amorphous Ga-Zn oxide (Ga:Zn = 1:2), Zn atom (neighbours O at 1.91, 1.97, 2.00 and 2.13 Å; nearest metal Zn at 2.86 Å; 3.69 Å from the defect) at an O vacancy (charge +2; the missing O was bonded to 1 Ga and 3 Zn; nearest metals Zn at 2.3 Å, Zn at 2.8 Å, Zn at 3.3 Å, Zn at 3.3 Å and Zn at 3.6 Å) | HSE06 on r2SCAN geometries (remark: such values missed their lab check; a learned potential made the glass; includes a lasting rearrangement of the glass) | ⁶⁷Zn quadrupole coupling C_Q (eQV_zz/h) 25.0 MHz | asymmetry parameter η of the electric field gradient tensor 0.26
zircon-type hafnium(IV) silicate, Y–Y defect pair (YHf–YHf), most favourable atomic arrangement for each defect charge | HSE06 (remark: the supercell may bias an open shell's anisotropy; not checked against measurements) | slope of the defect formation energy versus biaxial strain in the (001) plane (tensile positive) for charge state 0 -384 meV/% | minimum ∂E$_{form}$/∂ε over orientations, uniaxial tension along [100] with lateral relaxation, charge state 0 -231 meV/% | strain sensitivity of the defect formation energy under [100] uniaxial tensile stress, signed maximum over orientations (q = 0) -134 meV/%
clean GaAs(110), C atom (bonded to 3 H and C) of intact adsorbed Pt(MeCp)Me3, adsorbate coverage of 0.74 per nm² | r2SCAN on r2SCAN+rVV10 geometries (remark: partly dissociated, with a bond stretched by over 18%) | initial-state Bader charge of C (no core hole) -0.02 e | atoms-in-molecules (AIM) charge on C with the core vacancy present and its charge counted -1.15 e | increase in the adsorbate's Bader electron population with the core hole (an overestimate of the charge transfer) 0.17
Si$_{3}$H$_{8}$* → SiH$_{3}$SiH$_{2}$SiH$_{2}$* + H* on Ru/Si-terminated CsCl-type RuSi(110) with 7.2 Cl/nm² preadsorbed, supercell area of 0.97 nm² | r2SCAN+rVV10//rev-vdW-DF2 (remark: the same calculation in rev-vdW-DF2 missed its lab check on clean surfaces' barriers; the barrier may be too high, as the path starts above the reactants' lowest state; the saddle has no imaginary mode on a rigid slab; the surface itself rearranges; the layer rearranges into a higher form than its reference, and a lower one may exist; any barrier to entering the layer is left out; the saddle is mainly another motion than the bond's breaking) | transition-state energy relative to the gas-phase reactant -1.06 eV
(0001) surface of AlN with three fluorine atoms for every four outermost aluminum atoms, surface Al atom (bonded to F and 3 N; 1.7 Å below the adsorbate-free surface's top heavy atom) beside intact adsorbed AlMe2Cl, adsorbate coverage of 1.00 per nm² | r2SCAN ΔSCF on r2SCAN+rVV10 geometries (remark: its lab check passed, but had no case like this; the slab has an unscreened polarization field; the slab's own field lowers the top's lines by roughly 0.55 eV against the substrate's; its calibration, in a metal, may not carry over; at best metastable, as a reacted form is lower; a bond of the surface opens) | Al 2p3/2 binding energy (referenced to the vacuum level of the adsorbate-free surface, calibrated to one measured line) 79.81 eV
amorphous Zn2SiO4, reaction Si-O + CH3OH → Si-OCH3 + H-O of one molecule with one Si-O bond, at one 1.65 Å bond picked as typical, with the attacked Si bonded to 4 O, and the leaving O to 1 Si and 2 Zn at angles of 90° and 161° to the bond | transition-state theory on r2SCAN+rVV10 (remark: not checked against measurements; a learned potential made the glass; other bonds change too; may be several orders of magnitude too high; the search is unsure in glasses with a metal; includes the molecule's move from another atom, where it may react more easily; the attacked bond doesn't fully break; no tunnelling or back reaction) | log₁₀ k (k in s⁻¹, from the reactant complex, 25 °C) -1.3
Cu [Fm-3m], randomly placed Sb atoms on Cu sites, 12.0 per 100 lattice sites, atoms at rest, averaged over directions | r2SCAN + Kubo-Greenwood on PBEsol geometries (remark: the lattice partly rebuilt itself on relaxing; a cell changed shape, which a film might not allow) | residual (zero-temperature) resistivity 46.1 μΩ cm | specific residual resistivity of the defects ρ$_{0}$/c 3.8 μΩ cm per % of sites
gold (Au), Nb–vacancy pair (NbAu–VAu), lowest-energy structure on the migration pathway | r2SCAN (remark: the same calculation in PBEsol missed its lab check) | relaxation volume -7.2 Å³